DFT results

r²SCAN run on ScYS3 in Pnma, orthorhombic finished: electrons per atom (filled shells, Y 4d) = 1.7, electrons per atom (filled shells, Sc 3d) = 1.6, electrons per atom (filled shells, S 3p) = 4.8, band centre from the valence band top (filled shells, S 3p) = -2.23 eV